| Formula | Symmetry | System | Theory | Remark | Result |
|---|---|---|---|---|---|
| reaction ScCp2Cl* → Sc(cyclo[CCHCHCHCH])CpCl* + H* on Al/Sc-terminated Al3Sc(111) precovered with 15.3 Al per nm² | - | 2.03 nm² cell | rev-vdW-DF2 | this method missed its lab check on clean surfaces' barriers; the surface itself rearranges; the layer rearranges into a higher form than its reference, and a lower one may exist | forward activation barrier from the adsorbed reactant 1.41 eV |
| HfB2 | P6/mmm | oxygen in an interstitial position, under 1 bar of O2, if no compound forms | r²SCAN+rVV10 on rescaled r²SCAN geometries | not checked against measurements | log10 of the oxygen solubility (atoms per host atom) at 100 °C -29.6; log10 of the oxygen solubility (atoms per host atom) at 400 °C -18.6; log10 of the oxygen solubility (atoms per host atom) at 800 °C -13.5 |
| amorphous In-Zn oxide (In:Zn = 1:5) | - | O atom (bonded to 1 In and 3 Zn; 2.59 Å from the defect) at interstitial H (charge -1; as H on metal; nearest metals Zn at 1.7 Å, In at 1.9 Å, In at 2.8 Å, Zn at 2.8 Å and Zn at 2.9 Å) | r²SCAN | such values missed their lab check; a learned potential made the glass; usually not the lowest form at this charge; the sign means little, as η is near 1 | ¹⁷O C_Q 3.06 MHz; quadrupole asymmetry parameter η 1 |
| HfC | Fm-3m | migration of the chlorine interstitial, at rest Cl takes a site of C and pushes that atom out, at the highest saddle for diffusion in three dimensions, Cl next to 4 C and 3 Hf | r²SCAN | - | minimum Cl-C distance 1.90 Å; minimum Cl-Hf distance 2.24 Å; Cl offset from the nearest ideal C position 1.66 Å; Cl jump distance 0.84 Å |
| amorphous HfO2 with 6.7 OH per nm² | - | surface O atom (bonded to 3 Hf, and to Al of the adsorbate; 2.5 Å below the adsorbate-free surface's top heavy atom) beside intact adsorbed AlHMe2, coverage 0.84 per nm² | PBEsol ΔSCF on r²SCAN+rVV10 geometries | its lab check passed, but had no case like this; one small patch, and a learned potential made the glass | O 1s BE (vs. E_vac of the adsorbate-free surface, one-point calibration to experiment) 535.19 eV; oxygen 1s core-electron binding energy shift (ΔCEBE) from the same level in the substrate 0.68 eV |
| Al2SbAs | P-4m2 | In on Al's site, an ordered alloy | HSE06 | - | only thermodynamically stable charge state 0.00 e |
| orthorhombic (Pca2_1) HfO2(001) ferroelectric capacitor with Mo(110) electrodes at zero bias | - | 8 cation planes thick, bcc Mo strained to fit the film, abrupt single-domain model, polarization counted from cubic fluorite, with 1/2 O removed and 1/2 N added for each outermost cation at its top interface, polarized away from the top interface, planes counted from the interface that the polarization points away from | r²SCAN+rVV10 | not checked against measurements | Bader charge averaged over the cations in cation plane 7 2.65 e; Bader charge averaged over the cations in cation plane 8 2.30 e |
| the reaction Al(C2H5)2(acac)* → Al(C2H5)2* + acac* on Al/Cu-terminated θ-CuAl2(101) | - | acac: acetylacetonate | RPBE//rev-vdW-DF2 | the barrier may be far too high, as the path may not begin at the reactant's lowest pose; DFT didn't follow the whole path | ETS relative to the gas-phase reactant 1.19 eV |
| Si(111) slab with Br surface coverage of 5.2 atoms per square nanometre, built from the bare (2×2) surface with adatoms and rest atoms | - | removal of one surface atom as SiBr4(g), 1.53 nm² cell | HSE06//r²SCAN+rVV10 | not checked against measurements; a rebuilt layer, which a real surface needn't reach; an upper bound | energy required for removal at the least strongly held site found, any ligands being taken from the surface 4.93 eV |
| amorphous In-Ga-Zn oxide (In:Ga:Zn = 1:3:6) | - | O atom (bonded to 2 Ga and 1 Zn; to 2 Ga and 2 Zn without the defect; 3.24 Å from the defect) at an O vacancy (charge 0; the missing O was bonded to 1 Ga and 3 Zn; nearest metals Zn at 1.7 Å, Zn at 1.7 Å, Zn at 1.9 Å, Ga at 2.1 Å and Ga at 3.3 Å) | r²SCAN | such values missed their lab check; a learned potential made the glass | ¹⁷O C_Q 3.95 MHz; quadrupole asymmetry parameter η 0.42 |
| bixbyite In2O3 | Ia-3 | Ag on In's site, charge -1, spin 1/2, on the In site with 6 O at a mean 2.19 Å, about C2 symmetry | r²SCAN on HSE06 geometries | - | total spin population on the Ag atoms 0.47 electrons; total spin population on the In atoms 0.00 electrons; total spin population on the O atoms 0.54 electrons |
| amorphous Ga2O3 | - | Ga atom (bonded to 4 O at 1.81 to 1.92 Å) (the lower in coupling of 2 such), defect-free, quenched sample 8 | r²SCAN with semicore states | such values missed their lab check; a learned potential made the glass; the sign means little, as η is near 1 | gallium-71 quadrupolar coupling C_Q -19.8 MHz |
| orthorhombic GeSe | - | potassium replacing germanium | r²SCAN+rVV10 | this charge state isn't settled | shortest K–Se separation, defect charge -1 3.09 Å; distance of the K atom from the lattice site, charge -1 0.63 Å |
| clean Ni(111) | - | ordered monolayer of the carboxylic acid C13H10O2 (R-COOH → RCOO* + ½ H2, R = biphenyl-4-yl), 3.21 molecules per nm², 1 per cell | r²SCAN+rVV10 on rev-vdW-DF2 geometries | this kind of calculation missed its lab check; such changes were mostly too negative | work-function modification Δϕ due to the coating -1.23 eV |
| clean Ag(111) | - | ordered monolayer of the alkyne C12H5F17 (R-C≡CH → RCC* + ½ H2, R = 1H,1H,2H,2H-perfluorodecyl), 2.78 molecules per nm², 1 per cell | rev-vdW-DF2 | this kind of calculation missed its lab check; such changes were mostly too negative | work-function modification Δϕ due to the coating 0.27 eV |
| orthorhombic (Pca2_1) ZrO2(001) ferroelectric capacitor with W(110) electrodes at zero bias | - | 8 cation planes thick, bcc W strained to fit the film, abrupt single-domain model, polarization counted from cubic fluorite, with 1/2 O removed and 1/2 F added for each outermost cation at its top interface, polarized toward the top interface | r²SCAN+rVV10 | not checked against measurements; includes any change in the interface's reconstruction | energy change from the stoichiometric interface (relative to O2 and F2 at 0 K, uncorrected) 0.18 eV per O replaced |
| amorphous InGaZnO4 of low density (5.24 g/cm³) | - | O atom (neighbours In at 2.05 Å (which has 4 O), In at 2.08 Å (5 O), In at 2.13 Å (6 O)), defect-free, quenched sample 8, 1 eV broadening, energy scale calibrated to ZnO's measured peak | LAK with a full core hole on r²SCAN geometries | not checked against measurements; a learned potential made the glass | oxygen K-edge photoabsorption cross section at peak 1 of 2 0.99 Mb; σ_abs at O K-edge peak 2 of 2 0.74 Mb |
| (10-14) MnCl2 | - | reaction Mn(acnac)2* → Mn vacancy + Mn(acnac)2(g) (acnac = 4-iminopent-2-en-2-olate) at a top Mn atom (originally bonded to 5 Cl), 1.58 nm² cell | ωB97M-V//r²SCAN+rVV10 | not checked against measurements; a structure isn't fully relaxed; another spin state is close in energy | desorption energy of the volatile etch product 3.45 eV |
| interstitial O near the interface of orthorhombic Hf0.5Zr0.5O2(100) on amorphous SiO2 | - | 0.8 Å into the amorphous SiO2 from interface 2, bonded to 1 O + 1 Si at charge +2, bonded to 1 Hf + 2 Si at charge -2 | HSE06 | one site in one model; this method missed its lab check | A_iso(17O) of the atom with the highest spin population, q = -1 -109.1 MHz |
| ScN | Fm-3m | cleavage fracture on (110) planes, cut between atomic planes 1.59 Å apart, with Sc and N outermost on both sides | r²SCAN | - | normal traction Tn at rigid opening δ = 0.15 Å 21.4 GPa; normal traction Tn at rigid opening δ = 0.3 Å 34.1 GPa; normal traction Tn at rigid opening δ = 0.45 Å 40.3 GPa; normal traction Tn at rigid opening δ = 0.6 Å 42.0 GPa; normal traction Tn at rigid opening δ = 0.8 Å 40.0 GPa; normal traction Tn at rigid opening δ = 1.05 Å 34.2 GPa |
| amorphous In-Ga-Zn oxide (In:Ga:Zn = 2:1:3) | - | O atom (bonded to 4 Zn; 3.70 Å from the defect) at interstitial H (charge -1; as a hydroxyl; nearest metals Zn at 2.3 Å, Zn at 2.4 Å, Zn at 2.5 Å, Zn at 2.6 Å and In at 2.8 Å) | r²SCAN | such values missed their lab check; a learned potential made the glass; metals trap two of the electrons, and in HSE06 such forms are almost never as stable as charge +1; includes a lasting rearrangement of the glass | ¹⁷O C_Q 2.33 MHz; quadrupole asymmetry parameter η 0.60 |
| ordered Hf0.5Zr0.5O2 | Pc | nitrogen replacing oxygen, on the O site with 2 Hf + 1 Zr neighbours at a mean 2.11 Å, net spin 1 μB at charge +2 and 0 μB at charge +1, in a metastable form at charge +1 | r²SCAN | such energies were too low in their lab check | vertical emission energy for radiative capture of an electron by the defect in charge state +2 1.95 eV; vertical optical ionization energy, electron to the conduction band, initial charge state +1 4.27 eV |
| β-Si3N4 | - | tin replacing silicon, charge -2, Sn relaxed off the site, like an interstitial beside a vacancy | HSE06 (partly with r²SCAN force constants) + T-matrix | not checked against measurements; the defect's scattering is probably a little low; a charged defect's resonance can depend on the cell's size; this method makes the pure crystal's conductivity far too high | lowest resonant phonon-scattering frequency, sharp or broad, from the scattering phase shifts 3.2 THz |
| ZB GaAs | - | nitrogen replacing arsenic paired with tin replacing gallium, in its lowest form at each charge | DD-r²SCAN | - | (0/-1) acceptor level above the valence band 1.11 eV; pressure dependence of the (0/-1) level above EV, d(ET − EV)/dP 24 meV/GPa; pressure derivative of the (0/-1) level depth below the conduction-band minimum 90 meV/GPa |